Formula, Space group, Case, Theory, Remark, Result
BaRu2Ge2, Fddd, "r2SCAN structure, axes a < b < c", r²SCAN, -, mean Fermi velocity v_F 3.13 ×10⁵ m/s
"clean Si(001)-2×1, calculated in a cell of four dimers", -, "reaction Si2H6(g) → SiH3* + SiH3* (dissociative adsorption; the two halves go to facing atoms of two dimer rows) at whichever two nearby dimer atoms give the lowest path (bare Si and bare Si), 1.18 nm² cell", HSE06-D3(BJ)//r2SCAN+rVV10, "r2SCAN+rVV10 missed its lab check on barriers; a spin crossing wasn't calculated; a state with two lone dangling bonds may have a lower, spin-polarized form; its electronic state is in doubt", ΔE‡_rev 1.98 eV
Pd3Ti2, No. 63, "r2SCAN structure, axes c < b < a", r2SCAN + SOC + Boltzmann transport with a constant relaxation time, the same calculation in r2SCAN missed its lab check on Hall coefficients for a constant mean free path; the mean Hall coefficient's sign depends on the scattering that is assumed, "ordinary Hall coefficient for B ∥ a and ω_cτ ≪ 1 at 295 K (R_H < 0 for electrons) 1.61 ×10⁻¹⁰ m³/C; ordinary R_H (B ∥ b, B → 0, 295 K) -1.99 ×10⁻¹⁰ m³/C; low-field ordinary Hall coefficient R_H at 295 K for B ∥ c -5.57 ×10⁻¹⁰ m³/C; ordinary Hall coefficient R_0 in the weak-field limit at 295 K, averaged over directions (negative for electron-like carriers) -1.98 ×10⁻¹⁰ m³/C"
isolated Kr⁰–I⁰ atom pair, -, "lowest electronic state found, relative to the separate atoms", scalar-relativistic r2SCAN, not checked against measurements, interatomic potential at 1.3 Å 82.16 eV; interatomic potential at 1.4 Å 57.67 eV; interatomic potential at 1.5 Å 40.69 eV; interatomic potential at 1.6 Å 28.99 eV; interatomic potential at 1.8 Å 15.12 eV; interatomic potential at 2 Å 7.835 eV
amorphous Al2O3 with 7.2 OH per nm², -, "Mo(CO)6 adsorbed on a full inhibitor layer of CF3COOH (bound by CF3COOH + OH* → C2O2F3* + H2O; 3.6 per nm²), less one molecule per cell,, 1.11 nm² cell", HSE06-D3(BJ)//r2SCAN+rVV10, not checked against measurements; one patch of a glass that a learned potential made; the slab has a lower form, "adsorption energy of the intact molecule, negative when bound -0.95 eV"
Al0.25Ga0.75N with Si3N4 films on its polar faces, -, Si atom (bonded to 4 N at 1.72 to 1.94 Å; 0.0 Å from the defect's centre; 0.6 Å into the amorphous Si3N4 from the interface at the N face (000-1) of Al0.25Ga0.75N) at a Si dangling bond (backed by three N) (charge +1; 0.6 Å into the amorphous Si3N4 from the interface at the N face (000-1) of Al0.25Ga0.75N) in a stack, HSE06 ΔSCF, atoms' shifts narrowly missed their lab check; one small model of the interface; the frozen core made Si's shifts 12% too large in test molecules, Si 2p binding energy shift relative to the average inside the defect-free amorphous Si3N4 0.89 eV
gaseous IrF5, -, -, PBE0-D3(BJ), -, molecular dipole 1.26 D; HOMO level -9.49 eV; calculated H-L gap 3.00 eV; E_ZPE 29.1 kJ/mol; standard molar entropy at 298 K 371 J/(mol K)
amorphous oxide with a metal composition of In:Ga:Zn = 1:1:2, -, "O vacancy (charge +1; the missing O was bonded to 1 In and 2 Zn; nearest metals Zn at 2.0 Å, Zn at 2.3 Å, In at 2.3 Å, Ga at 3.3 Å and Ga at 3.5 Å)", LAK on r2SCAN geometries, not checked against measurements; a learned potential made the glass; it may ionize in a larger cell; this form is never the stable one in HSE06, "standard deviation of the complete electron paramagnetic resonance line shape from hyperfine coupling to indium, gallium and hydrogen nuclei 235.0 mT; residual In, Ga and H hyperfine-induced ESR width without the dominant nucleus (SD of the full spectrum about its centre) 28.4 mT; spin delocalization (participation ratio, fraction of the ~160-atom cell) 0.093"
"B-doped wurtzite AlN with B on 25% of cation sites, filling adjacent (0001) planes one after another", -, "stress-free, Al36B12N48 cell", r²SCAN, not checked against measurements, cell parameter a 3.096 Å; lattice constant c 4.727 Å
amorphous In-Ga-Zn oxide (In:Ga:Zn = 4:1:1), -, "O atom (neighbours In at 2.12 Å (which has 5 O), In at 2.15 Å (5 O), In at 2.17 Å (5 O), In at 2.20 Å (5 O)), defect-free, quenched sample 1, 1 eV broadening, energy scale calibrated to ZnO's measured peak", LAK with a full core hole on r2SCAN geometries, not checked against measurements; a learned potential made the glass, "O K-edge XAS peak cross-section (1st of 3 peaks) 1.11 Mb; σ_peak (O K-edge, 2nd of 3 peaks) 0.80 Mb; peak absorption cross section σ_peak at the oxygen K edge (3rd peak out of 3) 0.33 Mb"
Ti vacancy in a stack of orthorhombic Hf0.5Zr0.5O2 between TiN(111) electrodes with 5.6 more O per nm², -, "2.3 Å inside the electrode from interface 1, at a site bonded to 6 N, 6.3×10¹³ per cm²", LAK, one site in one model; the oxide holds a little charge at the Fermi level; only its sign was checked against measurements, shift in electron barrier height (positive if the EWF increases) 0.02 eV
the second intermediate in the aqueous cleavage of the Si-N bond of Si(CH3)2(NH2)-NHSiH3 (a cluster model of SiCN) by HF2⁻, -, "3 further explicit waters, etchant at 1 mol/L, associative path; at this point: adduct", B3LYP-D4/C-PCM, -, d(Si–N) for the bond to the leaving group 1.865 Å; internuclear separation R(Si–F) of the new bond 1.755 Å; entering group–reaction centre–leaving group bond angle 87 deg
methylated amorphous SiO2 with 2.8 Si-CH3/nm² and 1.4 OH/nm² (model of SiOCH), -, "reaction O-H* + Mo(NtBu)2(NMe2)2 → O-Mo(NtBu)2(NMe2)* + HNMe2 (Mo(NtBu)2(NMe2)2 = bis(tert-butylimido)bis(dimethylamido)molybdenum), 1.45 nm² cell", r2SCAN+rVV10, not checked against measurements; one patch of a glass that a learned potential made; the slab may have a lower form, "ΔE, separated reactants → adsorbed products -1.80 eV; ΔE_rxn (separated reactants → separated products) -0.93 eV; product desorption energy 0.86 eV"
Ti(NH2)I4(a) → Ti(NH)I4(a) + H(a) on TiN(100)-N/Ti, -, -, harmonic transition-state theory on rev-vdW-DF2, this method missed its lab check on barriers, "log10 of the rate constant of the forward reaction in s⁻¹ at 200 °C 1.5; log10 of the rate constant of the forward reaction in s⁻¹ at 300 °C 3.5; log10 of the rate constant of the forward reaction in s⁻¹ at 400 °C 4.9; log10 of the site-normalized backward rate constant in s⁻¹ at unit coverages, 300 °C 8.4"
ZrCl3⁻ formation by electron attachment to gas-phase ZrCl3Br with loss of a neutral bromine atom, -, -, ωB97M-V//ωB97X-D3(BJ), not checked against measurements; a ground state's spin is unsure, thermochemical reaction threshold ΔE(0 K) 2.67 eV
gas-phase reaction W(CO)5(PEt3) → W(CO)4(PEt3) + CO, -, -, a collision-limit estimate on r2SCAN-D4//PBE0-D3(BJ), not checked against measurements, common logarithm of an upper bound on the high-pressure-limit rate constant in s⁻¹ at 200 °C -4.0; common logarithm of an upper bound on the high-pressure-limit rate constant in s⁻¹ at 300 °C -0.1; common logarithm of an upper bound on the high-pressure-limit rate constant in s⁻¹ at 400 °C 2.6
transition state of carbon in-diffusion at the (110) surface of niobium, -, "1.6 C atoms/nm², between its most stable site on the surface and that up to 2.15 Å deep", rev-vdW-DF2, -, lower of the two C vibrational frequencies perpendicular to the path (host atoms fixed) 491 cm-1; higher frequency of the two C modes orthogonal to the reaction coordinate in a rigid host 569 cm-1
nonpolar orthorhombic Pbcn polymorph of HfO2 at an Ti cation fraction of 6.25%, -, "clamped to the polar phase's (111) plane at +2% biaxial strain, in its own lowest orientation, one quasi-random Hf30Ti2O64 cell", r²SCAN, not checked against measurements, calculated energy band gap (counting any defect levels) 3.87 eV
TaSi2, No. 180, "exchange of a host Si atom with a neighboring Si vacancy, 2.83 Å jump with fractional vector 0.32, -0.37, 0", LAK + a wind-force scattering model, the same calculation in r2SCAN missed its lab check; the calculated sign isn't robust; its sign is often wrong in transition metals, wind effective charge–resistivity product K for current along the hop direction (negative if the atom is pushed with the electrons) -22 μΩ·cm
RuSi, No. 221, nickel dopant on a silicon site (Ni_Si), RPBE + defect scattering theory, not checked against measurements; it's magnetic in only some functionals, "residual resistivity increase per at.% of defects, dilute limit 30.6 μΩ cm per at.%"
O vacancy close to the interface of polar 4H-SiC surfaces with nitrided SiO2, -, "3.9 Å into the amorphous SiO2 from interface 1, the Si face, (0001), of 4H-SiC against nitrided SiO2, at a site bonded to 2 Si, Fermi level at the VBM of 4H-SiC, against O2 molecules", HISS, one site in one model; not checked against measurements, defect formation energy in charge state +1 6.21 eV; defect formation energy in charge state 0 6.61 eV; defect formation energy in charge state -1 10.41 eV
F-terminated m-HfO2(-111) (18.3 F nm⁻²), -, "reaction Hf* + 4 F* + SiI4(g) → Hf vacancy + HfF3I(g) + SiFI3(g) at a top Hf atom (originally bonded to already come out onto the surface, 6.3 Å from its site, and has 6 F), in a rebuilt form of the surface, 1.31 nm² cell", HSE06-D3(BJ)//r2SCAN+rVV10, "r2SCAN+rVV10 missed its lab check on which materials etch; the surface has many rebuilt forms, and lower ones may exist; the surface is metastable, as it has a lower form", net reaction energy per atom removed 2.49 eV
the gas-phase dissociative electron attachment e⁻ + CF2ClCF2Cl → CF2Cl⁻ + CF2Cl, -, "parent molecule: 1,2-dichlorotetrafluoroethane", ωB97M-V//ωB97X-D3(BJ), not checked against measurements, thermochemical reaction threshold ΔE(0 K) 1.76 eV
Lu-substituted wurtzite Al0.75Sc0.25N (12.5% cation-site substitution), -, "stress-free, one quasi-random Al30Sc12Lu6N48 cell", GGA-PBEsol, the same calculation in r2SCAN+rVV10 missed its lab check, in-plane optical dielectric constant (perpendicular to c) 5.52; out-of-plane optical dielectric constant (parallel to c) 5.86